DFT results

free-standing (112) slab of tetragonal (P42/nmc) ZrO₂ with 8 cation layers, indexed with a = 3.6 Å, b = 3.6 Å, c = 5.2 Å, 3 × (O → NH) per 37 Å² on each surface; PBEsol on r²SCAN+rVV10 geometries (remark: not checked against measurements; the bare film is only metastable); ΔE per O → NH substitution vs. the bare slab (NH₃ in, H₂O out, negative if favorable) 0.813 eV
free-standing (100) slab of tetragonal (P42/nmc) Hf₀.₅Zr₀.₅O₂ with 8 cation layers, indexed with a = 3.6 Å, b = 3.6 Å, c = 5.2 Å, alternating Hf/Zr layers, coverage of 4 H₂O per 37 Å² surface cell on each side; LDA on r²SCAN+rVV10 geometries (remark: the same calculation in r2SCAN+rVV10 missed its lab check; the bare film is only metastable; it may have no barrier to the lower form; only metastable); energy of adsorption on the initially bare film, per H₂O (negative when energetically favoured) -1.601 eV
free-standing (001) slab of tetragonal (P42/nmc) HfO₂ with 6 cation layers, indices w.r.t. 3.6×3.6×5.2 Å cell, O swapped for 2 Cl on both sides, 1× per side per 25 Å²; PBEsol on r²SCAN+rVV10 geometries (remark: not checked against measurements; the bare film is only metastable; it may have no barrier to the lower form; only metastable); energy of the exchange reaction between the bare film and HCl, evolving H₂O, per O replaced by 2 Cl (negative if exothermic) -0.248 eV
a free-standing (10-10) film of 4 cation layers cut from hexagonal (P-3m1) La2O3, indexed on a 3.9 × 3.9 × 6.1 Å cell, 2×1 cell, with 2 HF taken up on each face per 48 Å² cell; one-shot HSE06 on r²SCAN+rVV10 orbitals and geometries (remark: not checked against measurements; the bare film is only metastable); energy of adsorption on the initially bare film, per HF (negative when energetically favoured) -2.868 eV